[PBEsol ΔSCF on r2SCAN+rVV10 geometries] AlN(0001) with 75% OH and 25% H2O on the top-layer Al sites, Zr atom (bonded to 4 Cl, and to 3 O of the surface) of intact adsorbed ZrCl4, 1.00 nm⁻² coverage (remark: its lab check passed, but had no case like this; the slab has an unscreened polarization field; the surface is metastable, as it has a lower form; partly dissociated, with a bond stretched by over 18%; the slab's own field lowers the top's lines by roughly 0.55 eV against the substrate's; its calibration, in a metal, may not carry over; a bond of the surface opens; less sure for a transition metal in a compound): binding energy E_b of the zirconium 3d5/2 level with respect to the vacuum level of the surface without adsorbates (calibrated to one measured line) = 186.71 eV
[rev-vdW-DF2] reaction Ru(Me-amd)2(CO)2* → Ru(Me-amd)2(CO)* + CO* on Al-terminated RuAl(100) precovered with 13.6 H per nm², 1.61 nm² cell, Me-amd: N,N'-dimethylacetamidinate (remark: the barrier may be far too high, as the path may not begin at the reactant's lowest pose; the saddle is mainly another motion than the bond's breaking): stretched Ru-C bond length in the TS geometry (bond breaking) = 3.29 Å, imaginary frequency of the transition state (magnitude, rigid slab) = 87 1/cm, Q_ads^TS (Bader, net) = -3.38 e, zero-point vibrational energy correction to the forward reaction barrier = -0.04 eV